Computed values

## gallium nitride (GaN), barium substituting for gallium (BaGa), charge state -1
GGA-PBEsol results
remark: from a small supercell, whose images affect the defect strongly
distance from Ba to N (the 3 nearest N): 2.39 Å
stretching force constant between Ba and N (the 3 nearest N): 7.8 eV/Å²
distance from Ba to N (the 4th nearest N): 2.46 Å
stretching force constant between Ba and N (the 4th nearest N): 6.2 eV/Å²